formula; space group; case; theory; remark; result; experimental value
ZrTiP2Cl2; -; Ga substitutional on Ti in a sheet, 1 out of 6; DFT-LDA; doubtful; E_vac − E_VBM 6.20 eV; -
ReMoS2Te2; P3m1; Sb substitutional on Te (next to 3 Re), 1 out of 8; DFT-LDA; doubtful: it includes the strain energy of another functional's geometry; substitution energy E_sub -0.27 eV; -
NbSe2; -; neutral Se vacancy defect in a sheet, 36-atom supercell, Nb-rich conditions; PET-OMAD-S (machine-learned potential); -; defect formation enthalpy ΔHf 1.23 eV; -
In2AlP2As; Imm2; (010) surface, 12.4 Å film; RPBE; -; electron affinity 3.79 eV; -
HgZnTe2; P63mc; neutral Zn vacancy defect, vs. pure elements, 32 atoms/cell; DFT (PBEsol); doubtful; defect formation enthalpy ΔHf 1.67 eV; -
Bi2Sb2Se3Te3; Cm; (010) face, d_slab = 6.3 Å; DFT (PBE); -; electron affinity 4.15 eV; -
Fe3Co2Ni; Cmmm; -; MACE-MPA-0 (machine-learned potential); doubtful: it relaxed to a cell whose proportions differ from the given one's by over 8%; cell volume per atom 11.7 A^3/atom; -
LiSbTe2; P-3m1; -; DFT (PBEsol); -; elastic-constant Debye temperature TD 209.7 K; -
In3GaAs2Sb2; P-4m2; neutral Sb vacancy defect, 32-atom simulation cell; DFT (PBE); -; "average outward displacement of the defect's nearest neighbors -0.137 angstrom; largest atomic shift in the host crystal 0.539 angstrom"; -
CaB6; Pm-3m; (110) face, d_slab = 5.8 Å; r2SCAN meta-GGA; -; "average distance from each atom to its closest neighbor 1.838 angstrom; geometric slab thickness excluding atomic radii 4.628 angstrom; shortest interatomic distance 1.634 angstrom"; -
WMoGe2Si2; C2/m; (100) face, d_slab = 4.0 Å; WC; -; electronic density of states near the Fermi level (within about 0.2 eV) 1.007 states/eV per atom; -
Ta2VN3; P3; Ti substituting for Ta (site 2 of 4), 25% Ti; r2SCAN meta-GGA; -; electronic density of states near the Fermi level (within about 0.4 eV) 0.169 states/eV per atom; -
MnP-type NiSi; -; -; DFT (PBE); doubtful: it includes the strain energy of another functional's geometry; formation energy -0.48 eV per atom; formation enthalpy = -89.6 kJ/mol (298 K)
Ca2AgSi; -; (010)-oriented film, about 8 Å thick, orientation given in the ordered crystal's axes, with gold in place of the outermost silver; DFT (PBE); -; electronic density of states near the Fermi level (within about 0.2 eV) 0.500 states/eV per atom; -
NiAs-type CrSb; P63/mmc; (11-20) face, d_slab = 8.0 Å; SevenNet-l3i5 (machine-learned potential); -; E_surf 1.09 J/m2; -
Hg2SSe; P3m1; (11-20) face, d_slab = 6.4 Å; DFT (PBE); doubtful: it includes the strain energy of another functional's geometry; E_surf 0.12 J/m2; -
Nb2WCN2; P3m1; neutral Nb vacancy defect (next to 6 N), 24-atom simulation cell; DFT (PBE); -; "average outward displacement of the defect's nearest neighbors 0.083 angstrom; largest atomic shift in the host crystal 0.139 angstrom"; -
SnMoS4; -; Ta substitutional on Mo in a sheet, 16.7% Ta doping; DFT (PBE); -; electronic density of states near the Fermi level (within about 0.4 eV) 0.363 states/eV per atom; -
MgRuSn4; I4/mcm; Pt substitutional on Ru, 1 out of 4; r2SCAN meta-GGA; doubtful: it includes the strain energy of another functional's geometry; substitution energy E_sub 0.44 eV; -
MgZnO2; R-3m; Cu substitutional on Mg, -1.6% biaxial strain in the (0001) plane (cubic {111}), 1 in 7 substituted; DFT (PBE); -; "cell length a 2.993 angstrom; unit-cell edge length c 14.99 angstrom; average distance from the impurity site to the 6 nearest atoms 2.138 angstrom; ΔV_atom/V_atom 0.299 %"; -
δ′-Ti2N; I41/amd; -; DFT (PBEsol); -; electronic density of states near the Fermi level (within about 0.2 eV) 0.415 states/eV per atom; -
Pb2TiNbO6; P4/mmm; neutral O vacancy defect (next to 2 Nb), vs. pure elements, 30 atoms/cell; DFT (PBE); doubtful: it includes the strain energy of another functional's geometry; defect formation enthalpy ΔHf 5.23 eV; -
Co3NiSi8; Cmmm; neutral Si antisite on the Co site (site 2 of 2), vs. pure elements, 24 atoms/cell; DFT-LDA; doubtful: it includes the strain energy of another functional's geometry; defect formation enthalpy ΔHf 2.67 eV; -
NbC; -; (110)-oriented film, ~13 Å thick, outermost Nb replaced by W; DFT (PBE); -; electronic density of states near the Fermi level (within about 0.2 eV) 0.382 states/eV per atom; -
BaPb3; R-3m; (0001) face, d_slab = 22.6 Å; r2SCAN meta-GGA; -; electronic density of states near the Fermi level (within about 0.2 eV) 0.440 states/eV per atom; -
Mg3H2Cl4; I4/mmm; (100) face, d_slab = 14.6 Å; DFT-LDA; -; E_vac − E_VBM 7.49 eV; -
LaYSc2O6; Cm; (010) face, d_slab = 6.9 Å; HSE06 hybrid DFT; -; calculated bandgap 3.86 eV; -
CoCuSn2; P-3m1; -; DFT (PBEsol); -; "cell length a 3.974 angstrom; unit-cell edge length c 5.053 angstrom; density 8.646 g/cc; average distance from each atom to its closest neighbor 2.548 angstrom; shortest interatomic distance 2.526 angstrom"; -
ReMoO6; -; atomically thin sheet; RPBE; doubtful; electronic density of states near the Fermi level (within about 0.4 eV) 0.215 states/eV per atom; -
B2 CoAl; Pm-3m; -; DFT (PBEsol); -; "cell length a 2.823 angstrom; density 6.345 g/cc; average distance from each atom to its closest neighbor 2.444 angstrom; shortest interatomic distance 2.444 angstrom"; a = 2.86 Å (CsCl type), density = 6.04 g/cm³ (given as specific gravity)
Bi4O4BrCl3; I4mm; -; PBE+D3(BJ); -; "density 7.806 g/cc; average distance from each atom to its closest neighbor 2.585 angstrom; cell length a 5.534 angstrom; unit-cell edge length c 15.09 angstrom; Br–neighbour distance averaged over the 18 closest atoms 3.526 angstrom; Cl–neighbour distance averaged over the 18 closest atoms 3.492 angstrom"; -
SrZrAs2; R-3m; neutral Zr antisite on the Sr site, vs. pure elements, 28 atoms/cell; PET-OMAD-S (machine-learned potential); -; defect formation enthalpy ΔHf 0.72 eV; -